DFT results

The neutral H interstitial (H_i) in fcc Ti (36-atom cell, μ_i = μ_i(pure element)) was studied in PBE (remark: doubtful: it includes the strain energy of another functional's geometry), where its formation energy equals -0.61 eV. Within PW91, a neutral Si vacancy (site 14 of 15) in GeSi15 [Cm] (48-atom cell, Si-rich) (remark: doubtful: it includes the strain energy of another functional's geometry) is found to have a formation energy of 2.47 eV. A neutral Ga vacancy in CoGa2O4 [Fd-3m] (28-atom cell, from the pure elements) was studied in revPBE (remark: doubtful: it includes the strain energy of another functional's geometry), where its formation energy equals 4.41 eV. Within WC, a neutral Se vacancy (6-fold site) in Ti3Se4 [P63/m] (28-atom cell, Ti-rich) (remark: doubtful: it includes the strain energy of another functional's geometry) is found to have a formation energy of 1.60 eV. Within PBE, a neutral Ge vacancy defect (Vac_Ge) in Li4GeO4 [Cmcm, #63] (36-atom cell, μ_i = μ_i(pure element)) (remark: doubtful: it includes the strain energy of another functional's geometry) is found to have a formation energy of 11.85 eV. Within PBE, a neutral Al vacancy (site 2 of 4) in Ta2NbAl9 [C2/m] (24-atom cell, from the pure elements) (remark: doubtful: it includes the strain energy of another functional's geometry) is found to have a formation energy of 2.53 eV. Within PET-OMAD-S (machine-learned potential), a neutral S interstitial (S_i) in HfZrS4 [P2/m, #10] (24-atom cell, μ_i = μ_i(pure element)) (remark: doubtful: it includes the strain energy of another functional's geometry) is found to have a formation energy of 0.95 eV. Within PET-MAD-S 1.6 (machine-learned potential), a neutral Br vacancy defect (Vac_Br) (4-fold site) in RbAuIBr2 [P-1, #2] (30-atom cell, μ_i = μ_i(pure element)) (remark: doubtful) is found to have a formation energy of 1.13 eV. Within PBE, a neutral Ge-on-Sn antisite in SnSi2Ge3 [P3m1] (24-atom cell, from the pure elements) (remark: doubtful: it includes the strain energy of another functional's geometry) is found to have a formation energy of -0.55 eV. Within SevenNet-0 (machine-learned potential), the neutral F interstitial (F_i) in Ga5As4Sb [Cm, #8] (30-atom cell, μ_i = μ_i(pure element)) is found to have a formation energy of -1.88 eV. Within MACE-MPA-0 (machine-learned potential), a neutral O vacancy defect (Vac_O) (next to 4 Ba and 2 Sr) in Ba5SrO6 [C2/m, #12] (24-atom cell, μ_i = μ_i(pure element)) is found to have a formation energy of 5.26 eV. A neutral Pb interstitial (Pb_i) in Ag5SnPbO6 [P312, #149] (26-atom cell, μ_i = μ_i(pure element)) was studied in PBE, where its formation energy equals 1.15 eV.